DFT results

Task: estimate the r²SCAN result for Zr2TaSi2 in P4/mbm.
Answer: V/N 17.6 Å³/atom